Cu$_2$Sc$_2$Ge$_4$O$_{13}$ (No. 11) (T = 300 K) was studied in r²SCAN, where its lattice thermal conductivity κ$_L$ of an individual 100 nm crystallite along the a axis equals 2.1 W/m·K, its b-axis lattice thermal conductivity of a single 100 nm grain equals 2.2 W/m·K and its intragranular κ$_{lat}$ along the c axis (grain size 100 nm) equals 3.2 W/m·K. Holes in intermetallic Ca$_2$Bi (No. 139) was studied in HSE06 with spin–orbit coupling, where its S at carrier concentration 1e+18 cm⁻³ and T = 900 K equals -187 uV/K, its S at carrier concentration 1e+19 cm⁻³ and T = 900 K equals -142 uV/K, its S at carrier concentration 1e+20 cm⁻³ and T = 900 K equals 227 uV/K and its S at carrier concentration 1e+21 cm⁻³ and T = 900 K equals 170 uV/K. the silver tin phosphide Ag$_4$SnP$_{10}$ (No. 160) was studied in HSE06 with spin–orbit coupling, where its σ/τ at zero doping and T = 300 K equals 0.61 ×10¹⁸ per Ω m s, its σ/τ at zero doping and T = 600 K equals 1.6 ×10¹⁸ per Ω m s and its σ/τ at zero doping and T = 900 K equals 2.9 ×10¹⁸ per Ω m s. Ga$_2$Se$_2$S (No. 44) (T = 300 K) was studied in r2SCAN+rVV10, where its median speed of heat-carrying phonons along the highest-κ direction equals 1.7 km s⁻¹ and its median relaxation time of heat-carrying phonons along the highest-κ direction equals 26 ps. BaGe$_2$P$_2$ (No. 105) was studied in HSE06 with spin–orbit coupling, where its intrinsic Seebeck coefficient at 600 K with DOS scattering equals 726 uV/K and its intrinsic Seebeck coefficient at 900 K with DOS scattering equals 473 uV/K. Within r²SCAN, the yttrium silicide Y$_5$Si$_4$ (No. 14) is found to have an RMS atomic displacement (Y, a axis, 298 K) of 0.083 Å, an RMS atomic displacement (Y, b axis, 298 K) of 0.083 Å, an Y c-axis RMS displacement at 298 K of 0.085 Å, an RMS atomic displacement (Si, a axis, 298 K) of 0.086 Å, an RMS atomic displacement (Si, b axis, 298 K) of 0.087 Å and a Si c-axis RMS displacement at 298 K of 0.089 Å. Within r2SCAN+rVV10, Sr$_4$TeSe$_3$ (No. 13) (T = 600 K) is found to have a median mean free path of heat carriers of 18 nm, a median group velocity of heat-carrying phonons of 2.0 km s⁻¹ and a median relaxation time of heat-carrying phonons of 8.1 ps. the niobium cobalt indium antimonide Nb$_2$Co$_2$InSb (No. 122) was studied in HSE06 with spin–orbit coupling, where its intrinsic Seebeck coefficient at 600 K with DOS scattering equals 620 uV/K and its intrinsic Seebeck coefficient at 900 K with DOS scattering equals 385 uV/K. molybdenum trioxide (No. 33) (T = 600 K) was studied in r²SCAN, where its frequency at which the normalised accumulated lattice thermal conductivity reaches 50% equals 118 1/cm and its frequency at which the normalised accumulated lattice thermal conductivity reaches 90% equals 704 1/cm. Ca$_2$Sb$_2$S$_5$ (No. 14) was studied in r2SCAN+rVV10, where its calculated min. direct gap (incl. SOC) equals 1.70 eV. Within HSE, indium nitrate (No. 9) is found to have a high-frequency relative permittivity of 2.26, a n of 1.50, a birefringence Δn of 0.038, an electronic zero-frequency reflectivity R(0) of 0.040 and an optical polarizability of 13.8 Å³ per formula unit. Electrons in Ba$_3$SiS$_5$ (No. 140) was studied in r2SCAN with spin–orbit coupling, where its peak τ-scaled power factor σS²/τ at 300 K equals 8.1 ×10¹⁰ W/(m K² s), its peak τ-scaled power factor σS²/τ at 600 K equals 21 ×10¹⁰ W/(m K² s) and its peak τ-scaled power factor σS²/τ at 900 K equals 32 ×10¹⁰ W/(m K² s).